Calculated properties

Tc₂RuSi₂ (I4/mmm, #139) was studied in linear response in r2SCAN, where its λ equals 0.56.
Within r²SCAN, Dy₂Tl₅In (Amm2, #38) is found to have a D_calc of 11.61 g/cm3, an energy above the lowest-energy combination of other phases of 69 meV per atom and an electronic density of states at the Fermi level N(E_F) of 0.41 per eV per atom.
LaBiTe (P4/nmm, #129) was studied in r²SCAN, where its mean atomic volume equals 33 Å³ per atom.
WO₃ (tungsten trioxide) (R3c, #161) was studied in r2SCAN, at 0 K, by one route, where its spontaneous polarization equals 69.3 μC/cm².
BaHfSeS₂ (Pnma, #62) was studied in r²SCAN, where its D_calc equals 5.93 g/cm3, its energy above the lowest-energy combination of other phases equals 29 meV per atom and its energy of cohesion equals 5.42 eV atom⁻¹.
Au₄Sn₅ (Imm2, #44) was studied in r2SCAN+rVV10, where its fraction of incident solar radiation absorbed by a flat surface equals 22 %, its negative of the ratio of the real to the imaginary part of the permittivity at 633 nm equals 1.02, its R(633 nm) equals 76 %, its T_vis (daylight, 10 nm thick film) equals 19 %, its polarization contrast in reflectance at 633 nm equals 10 points and its average interband ε_2 from 800 to 2500 nm equals 64.0.
Within GGA-PBEsol, TcSiP (C2/m, #12) is found to have a constant-volume pressure rise per kelvin at 300 K from DFT-PBEsol of 3.48 MPa/K.
Within r²SCAN, BaTaNbO₆ (P3, #143) is found to have an E_form of -3.2 eV atom⁻¹.